First-principles data

Calculations on LaMoO4 [I41/a, #88] with r²SCAN+U yield a net magnetic moment μ of 0.17 μB per atom.

Calculations on HfTiAu2 [P4mm, #99] with r²SCAN yield a net magnetic moment μ of 0.00 μB per atom.

With r²SCAN, we obtain for Ti4NbCo [P4/mmm] a net magnetic moment μ of 0.08 μB per atom.

With r²SCAN, we obtain for Y2Mn17C2 [P1] a net magnetic moment μ of 0.16 μB per atom.

Calculations on NaNiFeF6 [P-31c, #163] with r²SCAN+U yield a net magnetic moment μ of 0.00 μB per atom.

Calculations on FePd12Sb3 [P4/mmm, #123] with r²SCAN yield a net magnetic moment μ of 0.25 μB per atom.

With r²SCAN, we obtain for CrZnAl2 [I4/mmm, #139] a net magnetic moment μ of 0.00 μB per atom.

With r²SCAN+U, we obtain for LiTl2V3F12 [R-3m, #166] a net magnetic moment μ of 0.33 μB per atom.

Calculations on Ni4As [I4/m, #87] with r²SCAN yield a net magnetic moment μ of 0.00 μB per atom.

With r²SCAN+rVV10, we obtain for C32H28MnO10 [P-1] a net magnetic moment μ of 0.00 μB per atom.

With r²SCAN+rVV10, we obtain for RbGdHgTe3 [Cmcm] a net magnetic moment μ of 0.00 μB per atom.

Calculations on SrGa2UCl8 [P2/m, #10] with r²SCAN+rVV10 yield a net magnetic moment μ of 0.17 μB per atom.

Calculations on BiFeO4 [I41md, #109] with r²SCAN+U yield a net magnetic moment μ of 0.00 μB per atom.

With r²SCAN, we obtain for Cs3NpF6 [C2/m, #12] a net magnetic moment μ of 0.40 μB per atom.

Calculations on NiFeSi2O6 [C2/c] with r²SCAN+U yield a net magnetic moment μ of 0.00 μB per atom.

With r²SCAN, we obtain for Sr5CrN5 [C2/m, #12] a net magnetic moment μ of 0.00 μB per atom.